DFT results

Formula	Space group	Method	Result
CuInTe3Ti	Cmcm	r²SCAN+rVV10	mean net atomic charge of Cu from Bader analysis 0.14 e; mean net atomic charge of In from Bader analysis 0.62 e; mean net atomic charge of Ti from Bader analysis 1.49 e; mean net atomic charge of Te from Bader analysis -0.75 e
CCo3Sc	Pm-3m	r²SCAN	mean net atomic charge of Sc from Bader analysis 1.56 e; mean net atomic charge of Co from Bader analysis -0.08 e; mean net atomic charge of C from Bader analysis -1.33 e
C8H21NO4S	P-1	r²SCAN+rVV10	mean net atomic charge of C from Bader analysis 0.07 e; mean net atomic charge of H from Bader analysis 0.10 e; mean net atomic charge of O from Bader analysis -1.39 e; mean net atomic charge of N from Bader analysis -1.11 e; mean net atomic charge of S from Bader analysis 4.03 e
Sr4CaPd2	Ima2	r²SCAN	mean net atomic charge of Sr from Bader analysis 1.00 e; mean net atomic charge of Ca from Bader analysis 0.43 e; mean net atomic charge of Pd from Bader analysis -2.21 e